Simulation summary

* α-cristobalite SiO2(101) slab bearing 4.9 single silanols (≡Si-OH) per square nanometer of surface, band of the rock of CH3 bonded to C (mixed with the twist of CH2 bonded to C and Zn; 2 modes per cell) at the reacting site after the step Hf-O-H* + ZnEt2 → Hf-O-ZnEt* + C2H6 (earlier: HfCl4 binds at O-H and loses Cl as HCl, then H2O replaces the grafted group's Cl with OH, releasing HCl (three times)), A_cell = 1.6 nm²: r²SCAN+rVV10 (remark: such values missed their lab check in r2SCAN+rVV10; the product may have lower forms) harmonic wavenumber (intensity-weighted mean) 948 cm-1, harmonic wavenumber with D in place of H 696 cm-1